Computed values

crystal & symmetry & theory & real dielectric function ε1(633 nm) & imaginary permittivity ε″ at 633 nm \\
\hline
AlZr₈ & I4/mmm & r2SCAN meta-GGA & -5.6 & 19 \\